Calculated properties

Within HSE, InP3O9 in Cc, No. 9 is found to have a maximum directional lattice thermal conductivity κ_lat at T = 300 K (BTE with HSE06 force constants) of 1.55 W/m·K.